amorphous HfO2 with 6.7 OH/nm², reaction [C6H5S]* + Hf(NMe2)4 → NMe2* + [C6H5S]Hf(NMe2)3 (Hf(NMe2)4 = tetrakis(dimethylamido)hafnium) at a full inhibitor layer of benzenethiol (bound by PhSH + OH* → C6H5S* + H2O; 4.2 per nm²), in-plane cell area 1.19 nm², pressure of the gas 10 Pa
functional: transition-state theory on HSE06-D3(BJ)//r2SCAN+rVV10
remark: not checked against measurements; from a constrained structure, not a true saddle; one patch of a glass that a learned potential made; with estimated vibrations
log10 of the site-normalised net rate (s⁻¹) at 150 °C, parallel reactions not considered: -29.3
log10 of the site-normalised net rate (s⁻¹) at 250 °C, parallel reactions not considered: -25.2
log10 of the site-normalised net rate (s⁻¹) at 350 °C, parallel reactions not considered: -22.4